compound & system & functional & remark & result \\
\hline
amorphous In-Ga oxide (In:Ga = 1:1) & In atom (bonded to 6 O; 3.22 Å from the defect) at interstitial H (charge +1; as a hydroxyl; nearest metals Ga at 2.4 Å, Ga at 2.5 Å, Ga at 2.5 Å, Ga at 2.6 Å and In at 3.2 Å) & LAK on r²SCAN geometries & such values missed their lab check, which had only other elements; a learned potential made the glass & C_Q (e²qQ/h) of ¹¹⁵In -50 MHz \\
GaN:Mg,Zr (16.7 and 16.7 cat%, respectively), layered hexagonal structure with the layers fixed flat & clamped to the wurtzite phase's (0001) plane at 0% biaxial strain, one quasi-random Ga32Mg8Zr8N48 cell & r²SCAN+rVV10 & - & ECN(N) 3.3; average bond distance of N to its bonded neighbors 1.914 angstrom \\
amorphous SiO2 slab bearing 4.1 OH per square nanometer of surface & band of the scissor of CH2 bonded to C and N (mixed with the antisymmetric deformation of CH3 bonded to C; the higher in wavenumber of 2 such; one mode per cell) at the reacting site before the step O-H* + (O)2Hf(NEtMe)2* → (O)3Hf(NEtMe)* + HNEtMe (earlier: Hf(NEtMe)4 binds at O-H and loses NEtMe as HNEtMe, then the grafted group loses NEtMe as HNEtMe to another O-H), 1.5 nm² cell & rev-vdW-DF2 & not checked against measurements; one small patch, and a learned potential made the glass & integrated IR absorption intensity per cell, polarised along the surface normal 0.2 km/mol \\
hafnon (HfSiO4) & F-N pair (F_O–N_O), in its lowest form at each charge & DD-r²SCAN & the pair may not be bound; not checked against measurements & relaxation volume ΔV_rel of the +2 charge state, Fermi energy at the valence band edge 3.2 Å³; charge-state +2 relaxation volume, Fermi level pinned to the conduction band edge 11.0 Å³; dΔE_f/dε for (001) in-plane biaxial strain (positive in tension), q = +2, εF = 0 at the VBM -1 meV/%; strain derivative of the defect formation energy for uniaxial stress along [100] (tensile strain positive), charge state +2, EF at the VBM, minimum over defect orientations -7 meV/%; maximum strain derivative of the defect formation energy over orientations, uniaxial tension along [100], charge state +2, Fermi level at the VBM 6 meV/% \\